Compound	Symmetry	Case	Theory	Remark	Result
gaseous PH2I⁺	-	doublet, cation of: iodophosphine	ωB97X-D3(BJ)	-	Hirshfeld charge q(P) 0.39 e; q_Hirshfeld per H atom 0.09 e; Hirshfeld charge q(I) 0.42 e; unpaired spin population on phosphorus from Hirshfeld analysis 0.57; Hirshfeld spin population per H atom 0.04; unpaired spin population on iodine from Hirshfeld analysis 0.35
otherwise clean Si(001)-2×1	-	reaction CH2CH(CH3)2* → H* + CH2C(CH3)2(g) (β-hydride elimination; the group's β H atom goes to a surface Si atom that is two bonds from its site) at the two atoms of one dimer (Si-CH2CH(CH3)2 and Si-H), 2.36 nm² cell	r2SCAN+rVV10	not checked against measurements; a state with two lone dangling bonds may have a lower, spin-polarized form	E_rxn to fully separated products 1.70 eV; surface reaction energy excluding product desorption 0.80 eV; ΔE_des of the gaseous product 0.90 eV
an intermediate of the gas-phase silylation Pt(CH3)2(CO)2 + SiH4 → Pt(SiH3)(CH3)(CO)2 + CH4	-	singlet, whose only reacting bonds are the old Pt-C and the new Pt-Si	r2SCAN-D4//ωB97X-D3(BJ)	not checked against measurements	ΔH(298 K) relative to separated reactants 27.0 kJ/mol
isolated system of one neutral selenium atom and one neutral cadmium atom	-	lowest-energy electronic state found	scalar-relativistic r2SCAN	-	E_HOMO at R = 2.2 Å -5.43 eV; E_HOMO at R = 2.4 Å -5.25 eV
β-Si3N4(0001) covered with NH2 (6.0 nm⁻²) and NH (6.0 nm⁻²)	-	band of the torsion of CH3 bonded to N (mixed with the torsion of CH3 bonded to C; 2 modes per cell) at the reacting site after the step N-H* + Hf(NEtMe)4 → N-Hf(NEtMe)3* + HNEtMe, simulation cell of 1.5 nm²	DFT-PBEsol	not checked against measurements; the product may have lower forms; less sure, as it couples to atoms that were held	infrared band strength per cell for out-of-plane polarisation 4.4 km/mol
gas-phase dissociation Ir(thd)(CO)2 → Ir(CO)2 + thd	-	thd: 2,2,6,6-tetramethyl-3,5-heptanedionato	B2GP-PLYP-D3(BJ)//ωB97X-D3(BJ)	not checked against measurements	dissociation energy at 0 K 4.92 eV
phosphorus-doped oxide (PSG) with 1 P per 8 Si (Si32P4O74 cell)	-	one Kr atom, bottleneck geometry for a single cell: centre to nearest atom of the empty glass 2.84 Å, shortest guest–glass separation Kr···O 3.00 Å	r2SCAN+rVV10	not checked against measurements; the glass is a bond-switching model; bonds of the glass change; the gas only turns or shifts at the saddle; counted from a lower form of the glass	activation energy of permeability (peak of the lowest-barrier path across the glass, gas-phase reference) 1.44 eV; bottleneck energy of the easiest diffusion path through the glass, relative to the most stable site 1.67 eV; change in the permeation barrier due to zero-point motion 0.01 eV
CdS	P63mc	slip by 1/3[-1-123] on (11-22), between atomic planes 1.34 Å apart	LDA on r2SCAN geometries	not checked against measurements	unstable SFE with both in-plane and out-of-plane relaxation 997 mJ/m²
regular In-O bonding site near the all-amorphous interface of Al2O3 on In3GaZn2O8	-	1.7 Å into the amorphous In3GaZn2O8 from interface 1, total charge 0, reaction: among the atoms of In-O + HF, a step that breaks In-O, Zn-O, O-Al and O-H and forms Ga-F, In-O, In-O and O-H	r2SCAN+rVV10	one path at one site in one model; not checked against measurements	relative energy of the initial state (zero: separated neutral site and HF gas molecule) -0.23 eV; energy change from the isolated neutral site and gaseous HF to the final state -1.13 eV
free-standing (11-20) film of 3 cation layers cut from hexagonal (P-3m1) La2O3	-	hkl relative to a 3.9 Å × 3.9 Å × 6.1 Å cell, unpassivated	r2SCAN+rVV10	not checked against measurements	interlayer spacing between cation layers 1 and 2 (numbered from the surface, averaged over both faces) 1.898 angstrom
dipolar dissociation (DD) channel e⁻ + TaCl3 → Cl⁻ + [TaCl2]⁺ + e⁻ (gas phase)	-	-	CCSD(T)//ωB97X-D3(BJ)	not checked against measurements; a ground state's spin is unsure	thermodynamic energy threshold E_thr at 0 K 9.09 eV
a Ge dangling bond (backed by three Ge) near the interface of nitrided GeO2 on Ge(001)	-	0.9 Å into the Ge from interface 1	HISS	one site in one model; shallow levels aren't counted	energetically favored charge state with EF at the VBM of germanium 0.00 e; most stable charge state for a Fermi level at the Ge conduction-band edge -1 e
bare Ru(0001) surface	-	reaction B2H6 → H* + B2H5* (dissociative adsorption), surface supercell of 1.01 nm²	rev-vdW-DF2//r2SCAN+rVV10	not checked against measurements; other bonds change too	E_rxn (product vs. separated reactants) -3.22 eV
[Ni(NH3)2(H2O)4]²⁺ dissolved in water	-	octahedral, S = 1	ωB97M-V/SMD//B3LYP-D4 with 12 explicit outer waters	-	summed IAO partial charge of the outer waters 0.40 e
InGaZnO4 in the amorphous state	-	O atom (bonded to 1 Ga and 2 Zn; 2.72 Å from the defect) at interstitial H (charge -1; as H on metal; nearest metals Ga at 1.6 Å, Zn at 2.9 Å, Ga at 3.2 Å, In at 3.2 Å and Ga at 3.3 Å)	DFT (r2SCAN)	not checked against measurements; a learned potential made the glass; usually not the lowest form at this charge; without the cell's charged background, about 0.2 eV higher per unit of positive charge; with the core hole its sign may differ	O 1s XPS binding energy shift (initial-state approximation) referenced to the mean of all O sites in the defect-free film 0.18 eV; O 1s binding energy shift without final-state effects, relative to the same atom in the absence of the defect -0.06 eV
interstitial H near the interface of SiO2 on Si(001) under 1.5% biaxial compression	-	on the a-SiO2 side, 0.5 Å from interface 1, bonds to Si: 1 at charge +1, 1 at charge -1	hybrid DFT (HSE06)	one site in one model; one charge is only metastable; a lower state of another sort isn't counted; this method missed its lab check	thermodynamic transition level ε(+1/-1) relative to the Si valence band maximum 1.33 eV; Ec − E(+1/-1), Si -0.39 eV; (+1/-1) charge transition level above the a-SiO2 VBM 4.90 eV; depth of the (+1/-1) defect level below the conduction band edge of amorphous SiO2 2.57 eV
gas-phase dissociative electron attachment e⁻ + TiEt → Ti⁻ + C2H5	-	-	PBE0-D3(BJ)//ωB97X-D3(BJ)	not checked against measurements	thermodynamic energy threshold E_thr at 0 K 1.81 eV
reaction Co(iPr-amd)2* → Co(CH3CH(CH2)NC(CH3)NCH(CH3)CH3)(iPr-amd)* + H* on Al/Co-terminated CoAl(110)	-	iPr-amd: N,N'-diisopropylacetamidinate	rev-vdW-DF2	this method missed its lab check	TS energy vs. gas-phase reactant -2.28 eV
AlMe3 adsorbed on fluorinated α-Al2O3(0001), with 5.1 terminal F and 5.1 bridging F per nm²	-	coverage 0.73 per nm², reacted: split into AlC2H6 (on F) and CH3 (on Al), 1 Al-C bond opened	rev-vdW-DF2//r2SCAN+rVV10	not checked against measurements; counts from the monomer, though the vapour can be largely dimers; other products may be lower	E_ads for reactive adsorption from the gas phase (negative if exothermic) -2.17 eV
dissociative (e,2e) ionization of gas-phase Sc(SH)2 to SH⁺ and neutral Sc(SH)	-	-	PBE0-D3(BJ)//ωB97X-D3(BJ)	not checked against measurements; a ground state's spin is unsure	thermodynamic energy threshold E_thr at 0 K 14.19 eV
one K atom on suspended single-layer 1H-MoSe2 with one O substituting for Se on the upper side	-	at the site where it settles coming from above	r2SCAN+rVV10	-	electrons lost by K according to Bader charge analysis 0.90 e; shortest K–O interatomic distance 2.47 angstrom
an extra Mo atom in amorphous La2O3	-	charge +4, Fermi level at mid-gap, mean over cells' lowest sites	PBEsol on r2SCAN geometries	not checked against measurements; a learned potential made the glass; the glass settled further in some cells; this method may prefer other sites	solution energy with respect to elemental bulk Mo 0.57 eV; solution energy referenced to the isolated Mo atom -6.55 eV
Heusler MgNi2In	Fm-3m	-	hybrid DFT (HSE06)	not checked against measurements; this method has a lower state, which isn't used	ballistic conductance per unit area across the (001) plane 0.961 ×10¹⁵ S/m²; ballistic conductance per unit area across the (110) plane 0.979 ×10¹⁵ S/m²; ballistic conductance per unit area across the (111) plane 1.02 ×10¹⁵ S/m²; mean ballistic G/A, averaged over all planes 0.987 ×10¹⁵ S/m²
In4Rh2Zr5	Pbam	r²SCAN geometry, c < a < b setting	DFT-PBEsol	-	average Fermi velocity 4.03 ×10⁵ m/s